I incorporated on the Se sublattice (I_Se) in TaPt2S4Se2 (space group P-3m1) (1 out of 8) was studied in vdW-DF-C09, where its average DOS within approximately ±0.4 eV of the Fermi level equals 0.347 states/eV per atom.
Within DFT-PBE, C3Si7 (space group Imm2) is found to have an average DOS within approximately ±0.4 eV of the Fermi level of 0.184 states/eV per atom and a highest Gamma-point phonon wavenumber of the calculated cell of 804.3 cm-1.
O incorporated on the N sublattice (O_N) (next to 2 Mo and 4 Ta) in TaMoN2 (tantalum molybdenum nitride) (space group Pmm2) (25% O substitution) was studied in LAK, where its average DOS within approximately ±0.4 eV of the Fermi level equals 0.477 states/eV per atom.
Within DFT-PBEsol, Ni incorporated on the Cu sublattice (Ni_Cu) in Li2CuSn intermetallic (space group F-43m) (12.5% Ni substitution) is found to have an average DOS within approximately ±0.4 eV of the Fermi level of 0.282 states/eV per atom.
L12 MnPt3 (space group Pm-3m) was studied in DFT-PBE, where its average DOS within approximately ±0.4 eV of the Fermi level equals 0.814 states/eV per atom, its electron spin polarization in an energy window around E_F equals 28.47 % and its largest on-site spin moment equals 3.789 μB. Experiment gives it an ordered moment of 3.6 μB (Cu3Au type, for Mn, 77 K, atomically ordered).
Within LAK, ordered Sn0.5Si0.5Pb (space group P3m1) is found to have an average DOS within approximately ±0.4 eV of the Fermi level of 0.208 states/eV per atom and an excess enthalpy over a mechanical mixture of P3m1 SnSi3 and P3m1 SnPb3 of 215.5 meV atom⁻¹.
ordered In0.5Ga0.5P0.5Sb0.5 (space group P3m1) (at a (0001) biaxial strain of +2%, indices referred to the ordered structure's axes) was studied in DFT (LDA), where its average DOS within approximately ±0.4 eV of the Fermi level equals 0.182 states/eV per atom.
Within DFT-r2SCAN, Mn incorporated on the Fe sublattice (Mn_Fe) (next to 4 B, 3 Co and 8 Fe) in Fe3CoB2 (iron cobalt boride) (space group Fmm2) (16.7% Mn-doped, +1.6% (010) epitaxial strain ({110} in tetragonal indexing)) is found to have an average DOS within approximately ±0.4 eV of the Fermi level of 0.564 states/eV per atom, an electron spin polarization in an energy window around E_F of -31.24 %, a net spin magnetisation per cell of 15.82 μB and a largest on-site spin moment of 2.402 μB.
Within vdW-DF, C incorporated on the N sublattice (C_N) in CrN (chromium nitride) (space group I4/mmm) (1 out of 16) (remark: doubtful) is found to have an average DOS within approximately ±0.4 eV of the Fermi level of 0.519 states/eV per atom and an electron spin polarization in an energy window around E_F of -8.10 %.
Si incorporated on the P sublattice (Si_P) in SrCuP (strontium copper phosphide) (space group P6_3/mmc) (1 out of 8) was studied in DFT-r2SCAN, where its average DOS within approximately ±0.4 eV of the Fermi level equals 0.137 states/eV per atom.
Within DFT-PBEsol, a neutral Sn-on-Nb antisite in A15 Nb3Sn (space group Pm-3n) (32-atom cell) (remark: doubtful: the average over energy may be far from the value at the Fermi level itself, and can even change the other way) is found to have an average DOS within approximately ±0.4 eV of the Fermi level of 0.837 states/eV per atom.
Within DFT-PBEsol, a neutral vacancy on the Re sublattice (V_Re) (site 1 of 2) in WRe3B8 (tungsten rhenium boride) (space group Cm) (cell size N_atoms = 24) is found to have an average DOS within approximately ±0.4 eV of the Fermi level of 0.299 states/eV per atom.